DFT results

Calculations on a surface O atom (bonded to Si, and to Zr of the adsorbate; 0.2 Å below the adsorbate-free surface's top heavy atom) beside the adsorbed product of the step O-Zr(C5H5)(NMe2)2* + O3 → O-Zr(C5H5)(NMe2)(NMeCH2-OOOH)* (earlier: ZrCp(NMe2)3 binds at O-H and loses NMe2 as HNMe2) on (101) face of alpha-cristobalite SiO2 carrying 4.9 hydroxyls per square nanometre as single silanols (areal coverage of 0.61 per square nanometer) with r2SCAN on r2SCAN+rVV10 geometries (remark: the product may have lower forms) yield a Bader charge of O (ground state) of -1.48 e and a Bader charge of O (with the core hole, counting its charge) of -0.85 e. Calculations on substitutional Se on the O site (Se_{O}) in monoclinic HfO2 (charge 0, on the O site with 3 Hf at 2.04 to 2.14 Å, atom: O with 4 Hf at 2.06 to 2.26 Å, 4.3 Å from the defect) with DFT-r2SCAN yield a Bader charge of O (ground state) of -1.33 e and a change in the Bader charge of O (from the perfect crystal) of 0.02 e. With r2SCAN on r2SCAN+rVV10 geometries, we obtain for a surface O atom (bonded to H and 2 Al, and to Zr of the adsorbate; level with the adsorbate-free surface's top heavy atom) beside the adsorbed product of the step O-H* + O-ZrCl3* → (O)2ZrCl2* + HCl (earlier: ZrCl4 binds at O-H and loses Cl as HCl) on hydroxyl-covered (0001) face of alpha-Al2O3 bearing 15.3 bridged OH groups per square nanometre (areal coverage of 0.73 per square nanometer) (remark: the product may have lower forms) a Bader charge of O (ground state) of -1.49 e and a Bader charge of O (with the core hole, counting its charge) of -1.07 e. With DFT-r2SCAN, we obtain for the Hf–Hf complex (Hf_{In}–Hf_{In}) in InGaZnO4 (space group No. 10) (Ga and Zn ordered in rows, charge +2, on the In site with 6 O at 2.17 to 2.23 Å, atom: O with 2 Ga at 1.86 to 2.05 Å and 2 Zn at 2.04 Å, 5.0 Å from the defect) a Bader charge of O (ground state) of -1.30 e and a change in the Bader charge of O (from the perfect crystal) of 0.00 e.